Simulation summary

According to B3LYP-D4/C-PCM with no outer waters, the neutral complex [Au(NH<sub>2</sub>OH)(OH)] in water (linear, singlet, ligand bound by 1 amine N, protonated at O on N; ligand, in any protonation state: hydroxylamine) has an Au-N(amino) bond length of 2.066 Å and a bond length R(Au–OH) of 2.005 Å.